Simulation summary

bare TiN(100) versus amorphous Si3N4 with 4.3 NH2 and 4.3 NH per nm², initial uptake of (2,4-dimethylpentadienyl)(ethylcyclopentadienyl)ruthenium after the inhibitor bis(dimethylamino)dimethylsilane (100 Pa; a layer with a one-molecule gap in each cell wherever it stays), precursor at 10 Pa by transition-state theory on optB88-vdW//r²SCAN+rVV10 (no better than guessing on published processes) (remark: r2SCAN+rVV10 missed its lab check on sticking probabilities; first steps on ideal surfaces, not a film's selectivity; one patch of a glass that a learned potential made; the limits are for a further step that takes 1 s or no time; the slab has a lower form; this approach missed its lab check on selectivity; uptake on Si3N4 may be too low; uptake on TiN(100) is rough) => lower limit of the base-10 logarithm of the rate of uptake on TiN(100) relative to that on Si3N4 at 150 °C -13.3, lower limit of the base-10 logarithm of the rate of uptake on TiN(100) relative to that on Si3N4 at 350 °C 1.1, upper end of the estimated range of log10 of the TiN(100)-to-Si3N4 uptake rate ratio at 150 °C -5.3, upper end of the estimated range of log10 of the TiN(100)-to-Si3N4 uptake rate ratio at 350 °C 4.6